Computed values

Fe2WO6 [P42/mnm] was studied in r2SCAN+U+rVV10, where its net moment equals 0.00 μB/atom.
Within r2SCAN, La28IrPd11 [Cm] (remark: the magnetic order is undecided) is found to have a net moment of 0.01 μB/atom.
Zn3MoN4 [Pmn21] was studied in r2SCAN, where its net moment equals 0.00 μB/atom.
Within optB86b-vdW, Pt17MoO36 [P-3m1] (remark: the magnetic order is undecided) is found to have a net moment of 0.04 μB/atom.
LiTbO2 [Pnma] was studied in HSE06 (remark: 4f moments left out), where its net moment equals 0.00 μB/atom.
Sn3WO6 [P-1] was studied in HSE06, where its net moment equals 0.00 μB/atom.
Ca3SbBr3 [Pm-3m] was studied in r2SCAN+rVV10, where its net moment equals 0.00 μB/atom.
CuSbAs2 [P21/c] was studied in r2SCAN, where its net moment equals 0.00 μB/atom.
Within r2SCAN, La3Cu4Ga4 [Immm] is found to have a net moment of 0.00 μB/atom.
MnAsS3 [C2/m] was studied in r2SCAN+rVV10, where its net moment equals 0.00 μB/atom.
YbMgAu [Pnma] was studied in r2SCAN, where its net moment equals 0.00 μB/atom.
Within r2SCAN+rVV10, FeIn31Sn16Se16 [P2] is found to have a net moment of 0.05 μB/atom.
Ni5Cu4 [P-3m1] was studied in r2SCAN (remark: the magnetic order is undecided), where its net moment equals 0.38 μB/atom.
Within r2SCAN, lanthanum monosilicide [Cmcm] (remark: the magnetic order is undecided) is found to have a net moment of 0.07 μB/atom.
BaPd3Sn2 [P6mm] was studied in r2SCAN, where its net moment equals 0.00 μB/atom.
Within r2SCAN, Ni2InGe [P21/c] is found to have a net moment of 0.00 μB/atom.
Bi5TiNbWO15 [Cc] was studied in r2SCAN, where its net moment equals 0.00 μB/atom.
LaMgGeSi [I41/amd] was studied in r2SCAN, where its net moment equals 0.00 μB/atom.
Within PBEsol, Mo3Te4 [R-3] is found to have a net moment of 0.00 μB/atom.
Within r2SCAN+D4, HfGe2F8 [C2/m] is found to have a net moment of 0.00 μB/atom.
Ge2Se3 [R-3m] was studied in r2SCAN, where its net moment equals 0.00 μB/atom.
Within r2SCAN, Mg2MnPd5 [Pbam] is found to have a net moment of 0.00 μB/atom.
Sc4GeS2 [Cmcm] was studied in r2SCAN+rVV10, where its net moment equals 0.00 μB/atom.
cadmium germanium nitride [I-42d] was studied in r2SCAN, where its net moment equals 0.00 μB/atom.
Within r2SCAN+rVV10, Cs6MgO4 [P63mc] is found to have a net moment of 0.00 μB/atom.
CaZn2Al2 [I4/mmm] was studied in r2SCAN+rVV10, where its net moment equals 0.00 μB/atom.
V8N [C2/m] was studied in r2SCAN, where its net moment equals 0.00 μB/atom.
Within r2SCAN, Fe5AlSi4 [C2/m] is found to have a net moment of 0.00 μB/atom.
Within r2SCAN, pyrochlore Cu2Hg2SF6 (remark: the magnetic order is undecided) is found to have a net moment of 0.18 μB/atom.
Within r2SCAN, ZnAlSbTe [Pmm2] is found to have a net moment of 0.00 μB/atom.
Within r2SCAN, Hf2TaN4 [Fd-3m] is found to have a net moment of 0.00 μB/atom.
CuCd2GaTe4 [I-42m] was studied in r2SCAN, where its net moment equals 0.00 μB/atom.